First-principles data

YLuF6 (P2/m)
functional: DFT-PBEsol
G$_{Hill}$: 44.56 GPa
Young's modulus E in the Hill approximation: 114.5 GPa
Poisson's ratio from the Hill-averaged bulk and shear moduli: 0.284
polycrystalline P-wave velocity: 5.146 km/s
aggregate shear-wave velocity V$_{S}$: 2.824 km/s
θ$_{D}$ from elastic constants: 388.5 K

InN (F-43m), +3% biaxial strain in the (111) plane, other dimensions held
functional: DFT-PBE
lowest zone-center optical phonon frequency (negative if imaginary): 390.1 cm-1

half-Heusler TaFeSb (F-43m)
functional: MS2
mean atomic volume: 16.9 A^3/atom

titanium (Ti) (Fm$\bar{3}$m)
functional: DFT-PBEsol
single-crystal elastic constant C44: 60.49 GPa
Poisson's ratio from the Hill-averaged bulk and shear moduli: 0.355
polycrystalline P-wave velocity: 5.920 km/s
aggregate shear-wave velocity V$_{S}$: 2.810 km/s
θ$_{D}$ from elastic constants: 368.8 K
experimental value: Ti (P63/mmc): Poisson's ratio 0.321 (isotropic), longitudinal speed of sound 6.3 km/s, transverse speed of sound 3125 m/s (298 K), Debye temperature 430 K (approximate)

intermetallic TaMo$_{3}$ (Cmmm)
functional: DFT (LDA)
mean atomic volume: 15.5 A^3/atom

titanium niobium oxide (TiNbO$_{4}$) (I$\bar{4}$m2), (001)-plane biaxial strain: +0.8%
functional: CHGNet 0.3.0 (machine-learned potential)
mean atomic volume: 12.7 A^3/atom

AgGaSeS (I2$_{1}$2$_{1}$2$_{1}$), (001)-plane biaxial strain: -3%
functional: WC
conduction-band effective mass: 0.09 m_0

strontium ruthenium niobium oxide (Sr$_{2}$RuNbO$_{6}$) (C2/m), under uniaxial strain of +2% in the [010] direction
functional: DFT-PBEsol
longest Nb bond length in the first coordination shell: 1.983 angstrom
average transverse strain: -0.607 %

indium gallium aluminum nitride (In$_{2}$Ga$_{3}$AlN$_{6}$) (P3m1)
functional: PET-OMAD-S (machine-learned potential)
single-crystal elastic constant C44: 63.95 GPa
Poisson's ratio from the Hill-averaged bulk and shear moduli: 0.294
theoretical Vickers hardness (H$_{v}$, empirical model): 11.55 GPa
polycrystalline P-wave velocity: 6.580 km/s
aggregate shear-wave velocity V$_{S}$: 3.555 km/s
θ$_{D}$ from elastic constants: 508.1 K

hafnium vanadium oxide (HfVO$_{4}$) (P4/mmm)
functional: DFT-PBEsol
lattice constant a: 3.453 angstrom
c: 4.854 angstrom
density ρ: 8.419 g/cm³
average nearest-neighbor distance: 2.090 angstrom
shortest bond length from O to its first coordination sphere: 2.080 angstrom
longest O bond length in the first coordination shell: 2.536 angstrom

normal spinel dimagnesium titanate (Fd$\bar{3}$m)
functional: MS2
remark: doubtful
harmonic average of the effective mass of holes over crystal directions: 1.757 m_0

AuCu3-type YIn$_{3}$ (Pm$\bar{3}$m)
functional: DFT-PBEsol
remark: doubtful
average Fermi velocity: 6.421 10⁵ m/s